DFT results

Compound & Symmetry & Case & Functional & Remark & Result \\
\hline
tetragonal Mn-Pt compound MnPt3 & I4/mmm & - & r2SCAN, from the optical spectrum & - & plasma energy of the free electrons 4.13 eV \\
tetragonal CuZn2AlTe4 (copper zinc aluminum telluride) & I-42m & - & r2SCAN & - & electron-phonon coupling λ with 0.1 holes per atom in r2SCAN 0.24; logarithmic mean energy of the phonons that couple with 0.1 holes per atom in r2SCAN 9.8 meV; superconducting temperature by anisotropic theory with 0.1 holes per atom in r2SCAN 0.0 K; superconducting temperature with 0.1 holes per atom in r2SCAN 0.0 K \\
monoclinic Cu2ZrSe3 (copper zirconium selenide) & C2/m & wavelength: 940, thickness: 600, diameter: 5, bias: 1.2, gap: HSE06, bands: hse06, shift: -0.08 & HSE06, with r2SCAN's spin-orbit correction and a shift set by hand & with an input set by hand & calculated band gap in the photodiode 0.88 eV \\
wadeite-type K2O9Si4 & - & - & the Bethe-Salpeter equation (on r2SCAN's bands) & - & binding energy of the lowest singlet exciton by the Bethe-Salpeter equation 0.906 eV; separation of the lowest singlet from the first that isn't dark 249 meV; height of the first bright exciton above the lowest singlet 888 meV \\
orthorhombic PSiY2 & Cmcm & - & r2SCAN & - & free path beyond which half of the heat is carried at 300 K by the Boltzmann equation in r2SCAN 64.5 nm; share of the heat-carrying phonons' scattering that is by four-phonon collisions at 300 K by the Boltzmann equation in r2SCAN 5.7 % \\
tetragonal CaHgSn2P4 (calcium mercury tin phosphide) & I-4 & - & r2SCAN+rVV10 & - & formation energy -0.25 eV per atom \\
rhombohedral CaBi2Se4 (calcium bismuth selenide) & R-3m & - & rev-vdW-DF2 & - & net magnetic moment 0.00 μB per atom \\
SrZnMn(PO4)2 & P-1 & - & r2SCAN+U & - & free path beyond which half of the heat is carried at 300 K by the Boltzmann equation in r2SCAN+U 22.8 nm; share of the heat-carrying phonons' scattering that is by four-phonon collisions at 300 K by the Boltzmann equation in r2SCAN+U 8.0 % \\